DFT results

Task: estimate the r2SCAN+D3(BJ) result for PtCl3I (space group C2/m) (+2.4% biaxial strain in the (001) plane, other dimensions held) (remark: doubtful; without LO-TO splitting).
Answer: highest-frequency Γ mode without LO–TO splitting 326 cm-1

Q: What does PBEsol+DMFT give for BHfRh3 (space group Pm-3m)?
A: The theoretical electronic band gap is 0.00 eV.